Computed values

formula, space group, system, theory, remark, result
AlN, P63mc, "S on N's site at the threading mixed (a+c) dislocation, Burgers vector 1/3⟨11-23⟩, line along [0001], glide plane (1-100), lowest core structure found, one defect per 10.0 Å of line", DFT (r2SCAN), -, shortest interatomic distance from S in the bulk crystal (charge state +1) 2.21 Å; Löwdin atomic charge on S in the bulk (q = +1) -0.24 e
amorphous In-Ga-Zn-O (In:Ga:Zn = 5:1:3), -, "O atom (bonded to 2 In, 1 Ga and 1 Zn; 3.59 Å from the defect) at interstitial H (charge -1; as a hydroxyl; nearest metals Ga at 2.3 Å, Zn at 2.4 Å, In at 2.7 Å, Zn at 2.8 Å and In at 2.9 Å)", LAK on r²SCAN geometries, "such values missed their lab check; a learned potential made the glass; it may ionize in a larger cell; metals trap two of the electrons, and in HSE06 such forms are almost never as stable as charge +1; includes a lasting rearrangement of the glass", ¹⁷O quadrupolar coupling constant C_Q 2.29 MHz
hydroxylated monoclinic HfO2 (-111) facet with 2.3 terminal OH and 2.3 μ-OH groups per nm², -, "C atom (bonded to 3 H and C; one of 6 alike) of intact adsorbed W(NtBu)2(NMe2)2, coverage = 0.57/nm2", HSE06 ΔSCF on r²SCAN+rVV10 geometries, "its lab check passed, but had no case like this; at best metastable, as a reacted form is lower", "C 1s binding energy (referenced to the vacuum level of the adsorbate-free surface, calibrated to one measured line) 289.99 eV"
clean AlSb(110) surface, -, "reaction GaCl3(g) → GaCl2* + Cl* (dissociative adsorption; GaCl2 goes to the Sb atom and Cl to the Al atom) at two bonded surface atoms (bare Al and bare Sb), lateral cell area of 1.61 nm²", r²SCAN+rVV10, this method missed its lab check on barriers; the saddle may be that of another motion, activation barrier relative to the adsorbed state 0.58 eV; saddle-point energy relative to the separated reactants -1.95 eV
bare Al(111), -, "ordered monolayer of the phosphonic acid C4H11O3P (R-PO(OH)2 → RPO3H* + ½ H2, R = butyl), 4.84 molecules per nm², 1 per cell", optB88-vdW on rev-vdW-DF2 geometries, not checked against measurements; noisy by about 0.05 eV, work function of the bare surface 4.26 eV
non-crystalline CaMgSi2O6, -, "one Ar atom, at one cell's bottleneck, in a ring of 1 Ca, 2 Mg, 3 Si and 6 O atoms, centred 1.53 Å from the nearest atom of the undisturbed glass, closest contact Ar to O 2.50 Å", PBE0-D3(BJ) on r²SCAN+rVV10 geometries, not checked against measurements; a learned potential made the glass; bonds of the glass change, "permeation activation energy EP (maximum along the most favorable pathway through the glass, measured from the free gas) 3.39 eV; migration energy Em (deepest site to the peak of the lowest-barrier path across the glass) 2.72 eV"
"indium gallium oxide (amorphous, 1 In per 5 Ga)", -, "O atom (neighbours Ga at 1.86 Å (which has 4 O), Ga at 1.87 Å (5 O), In at 2.05 Å (5 O); 3.35 Å from the defect) at an O vacancy (charge 0; the missing O was bonded to 1 In and 2 Ga; nearest metals Ga at 1.3 Å, Ga at 1.4 Å, In at 2.6 Å, Ga at 3.3 Å and In at 3.7 Å), broadening of 1 eV, energy axis shifted so the ZnO peak matches experiment", r²SCAN with half a core hole, such values missed their lab check; a learned potential made the glass, X-ray absorption onset E_onset at the O K edge (0.25 Mb criterion) 532.34 eV; O K-edge absorption centroid position in the 528–548 eV window 539.30 eV; oxygen K-edge absorption peak energy (1st of 2 peaks) 534.8 eV; energy of the 2nd of 2 peaks in the O K-edge XANES 539.6 eV
a single Sb adatom at a B step (with a triangular microfacet) of Hf(0001), -, -, r²SCAN+rVV10, this method missed its lab check on barriers; the slab's magnetism may be an artefact, "energy barrier for adatom hops across the upper terrace 0.091 eV; migration barrier along the step bottom, by hopping 0.515 eV; ES barrier for descent by hopping, E_saddle(step) − E_saddle(terrace) 0.642 eV; EES (exchange), descent saddle relative to terrace saddle 0.088 eV"
Ta atom dissolved interstitially in amorphous MoN, -, "atom relaxed after insertion at the largest voids, unweighted mean over sites", RPBE on r²SCAN geometries, "the same calculation in r2SCAN missed its lab check; a learned potential made the glass; some hops end in hardly any well; an estimate, as the glass settled further at some sites; other atoms move most in some hops; single hops understate the barrier to diffusion", "dissolution energy at the saddle point of the lowest-barrier hop, relative to bulk Ta 0.82 eV"
uncovered (111) face of copper, -, "C atom (bonded to O and 2 Co; one of 2 alike) of intact adsorbed Co2(CO)8, coverage = 1.14/nm2", r²SCAN on r²SCAN+rVV10 geometries, "at best metastable, as a reacted form is lower", "initial-state Bader charge of C (no core hole) 0.82 e; Bader atomic charge q(C) in the core-hole final state, hole charge counted 0.14 e; screening electrons gained by the adsorbate with the core hole (Bader count, which overstates charge transfer) 0.96"
bare (1-102) surface of α-Al2O3, -, "etch step *AlF2 + HF(g) → *AlF2-F + H (on 1 O), where F is shared with Al (HF splitting its H-F bond; once the site has reacted with 2 HF), 1.22 nm² slab model", r²SCAN+rVV10, the saddle covers only a later part of the step; charges from the smooth valence density, overall Bader (AIM) charge on the atoms of gas-phase origin at the TS geometry -0.17 e
interstitial H atom near the interface of Al2SiO5 with GaN(0001), -, "3.9 Å from interface 1 on the GaN side, Ga-polar GaN(0001)/Al2SiO5, bound to 1 N in the +1 charge state and 3 Ga in the -1 state", hybrid DFT (HSE06), one site in one model; its depth differs with its charge; this method missed its lab check; includes rebonding, ΔQ (+1/-1) 7.4 amu^½ Å
reaction Ru(cymene)* → Ru(cyclo[C(C(CH3)2)CHCHC(CH3)CHCH])* + H* on Ru(0001), -, cymene: p-cymene, harmonic transition-state theory on optB88-vdW//rev-vdW-DF2, "the same calculation in rev-vdW-DF2 missed its lab check on barriers; an adsorbate's ring lies on the surface, and has nearly left its metal", "log10 of the reverse rate constant in s⁻¹ at 300 °C, per site at unit coverages 2.9"
ZrN, No. 225, "under uniaxial tension along [110], all other stress components relaxed", DFT (r2SCAN), past the first instability in r2SCAN, minimum Zr–N distance at maximum stress among atoms that are neighbors in the unstrained crystal 2.15 Å; maximum Zr–N bond length at peak stress (bonds as defined in the unstrained crystal) 2.70 Å
Ge-I, -, "sulfur–boron complex (S_Ge–B_Ge), lowest formation energy configuration for each q", DFT (r2SCAN), -, "minimum principal component of the elastic dipole tensor, charge state +1, Fermi level at the valence band maximum (positive for expansion) -9.6 eV; elastic dipole P_mid (intermediate eigenvalue, positive for outward expansion of the crystal), charge +1, EF = VBM -9.6 eV; largest principal value of the elastic dipole tensor in charge state +1 with the Fermi level at the VBM (positive for lattice expansion) 1.5 eV"
"SiF3CH3 adsorbed at the Si-terminated ZrSi2(021) surface, indexed with c < a < b", -, -, detailed balance with unit sticking on optB88-vdW//rev-vdW-DF2, the same calculation in rev-vdW-DF2 missed its lab check on binding energies, log₁₀ of the desorption rate coefficient in s⁻¹ at 200 °C 12.0; log₁₀ of the desorption rate coefficient in s⁻¹ at 300 °C 12.5; log₁₀ of the desorption rate coefficient in s⁻¹ at 400 °C 12.8